4H-SiC, interstitial F atom complexed with Sc on the Si site (F_i–Sc_Si), 4H polytype, charge -1, spin 1/2, on the quasi-cubic site of Si, about C1 symmetry, nucleus: Si with 4 C at 1.87 to 1.89 Å, 4.38 Å from the atom with the most spin; HSE (remark: this charge is never the stable one; the isotropic part lacks core polarization); ²⁹Si HFC A_xx (principal value of smallest magnitude): -13.2 MHz; median-magnitude eigenvalue of A(²⁹Si): -13.7 MHz; silicon-29 hyperfine interaction along the principal axis of strongest coupling: -24.6 MHz